Calculated properties

At the r2SCAN+rVV10 level, a surface Mo atom (bonded to 10 Mo, and to Cl of the adsorbate; level with the adsorbate-free surface's top heavy atom; one of 7 alike) beside reacted Si2Cl6 (split into 2 × ClSi (on Mo) and 4 × Cl (on Mo)) on adsorbate-free Mo (110) facet (at a coverage of 0.89/nm²) (remark: other products may be lower) shows a length of the shortest molybdenum–molybdenum bond of 2.64 angstrom, an upper end of the Mo–Mo bond-length range of 3.17 angstrom and a bond length between surface Mo and adsorbate Cl of 2.57 angstrom.